Computed values

We ran r2SCAN+rVV10 and r2SCAN on beta-Al2Te3 and found that its hole Fröhlich coupling constant is 0.970, its hole polaron stabilization energy is 31 meV and its h⁺ polaron eff. mass is 1.8 m₀.
We ran r2SCAN+rVV10 and r2SCAN on ordered W0.5Mo0.5SeS (P-3m1) and found that its hole Fröhlich coupling constant is 0.021, its hole polaron stabilization energy is 0.80 meV and its h⁺ polaron eff. mass is 0.87 m₀.
We ran r²SCAN on NaSi2O4(OH)·H2O (Fdd2) and found that its hole Fröhlich coupling constant is 14.0.
We ran r²SCAN on Cu3Ta7O19 (P63/m) and found that its hole Fröhlich coupling constant is 3.67, its hole polaron stabilization energy is 259 meV and its h⁺ polaron eff. mass is 9.8 m₀.
We ran r²SCAN on apatite-type Ca5(PO4)3Br and found that its hole Fröhlich coupling constant is 8.52.
When GaNbO4 (C2/m) is calculated with r²SCAN, the hole Fröhlich coupling constant is 5.07 and the hole polaron stabilization energy is 443 meV.
We ran r²SCAN on hexagonal RbZnF3 and found that its hole Fröhlich coupling constant is 15.0.
When Li6ZnO4 (P42/nmc) is calculated with r²SCAN, the hole Fröhlich coupling constant is 5.68.
We ran r2SCAN+rVV10 and r2SCAN on ordered MgTe0.75Se0.25 (R3m) and found that its hole Fröhlich coupling constant is 1.48, its hole polaron stabilization energy is 56 meV and its h⁺ polaron eff. mass is 1.8 m₀.
We ran r²SCAN on K2Pd3S4 (Fddd) and found that its hole Fröhlich coupling constant is 4.87 and its hole polaron stabilization energy is 80 meV.
When orthorhombic In2W3O12 is calculated with r²SCAN, the hole Fröhlich coupling constant is 7.52.
When Ba3CrO6 (Cmc21) is calculated with r²SCAN, the hole Fröhlich coupling constant is 11.4.
When SrGa2O4 (P21/c) is calculated with r²SCAN, the hole Fröhlich coupling constant is 11.8.
When Al2CTe (I-42d) is calculated with r²SCAN, the hole Fröhlich coupling constant is 0.803 and the hole polaron stabilization energy is 49 meV.
We ran r²SCAN on Ca4(CN2)N2 (Pnma) and found that its hole Fröhlich coupling constant is 6.27.
We ran r²SCAN on NaH2PO4·2H2O (P212121) and found that its hole Fröhlich coupling constant is 14.5.
When Mg2Al2Te2S3 (P-3m1) is calculated with r2SCAN+rVV10 and r2SCAN, the hole Fröhlich coupling constant is 1.33, the hole polaron stabilization energy is 52 meV and the h⁺ polaron eff. mass is 0.99 m₀.
We ran r²SCAN on Ba5Re3O15Cl (P63cm) and found that its hole Fröhlich coupling constant is 11.7.
We ran r²SCAN on Na3Nd(BO3)2 (P21/c) and found that its hole Fröhlich coupling constant is 10.4.
When SrDy2O4 (Pnma) is calculated with r²SCAN, the hole Fröhlich coupling constant is 5.02 and the hole polaron stabilization energy is 335 meV.
We ran r²SCAN on Ba2Zn2B6O13 (P-1) and found that its hole Fröhlich coupling constant is 12.4.
We ran r²SCAN on CaPtP2O7 (Imma) and found that its hole Fröhlich coupling constant is 4.04 and its hole polaron stabilization energy is 230 meV.
When Y3CuO6 (P-1) is calculated with r²SCAN, the hole Fröhlich coupling constant is 4.40 and the hole polaron stabilization energy is 268 meV.
We ran r²SCAN on pseudowollastonite (CaSiO3) (C2/c) and found that its hole Fröhlich coupling constant is 8.82.
When ZnGeO3 ilmenite is calculated with r²SCAN, the hole Fröhlich coupling constant is 4.22 and the hole polaron stabilization energy is 324 meV.
We ran r²SCAN on Ta2RuPtSn2 (I-42d) and found that its hole Fröhlich coupling constant is 0.400, its hole polaron stabilization energy is 12 meV and its h⁺ polaron eff. mass is 1.2 m₀.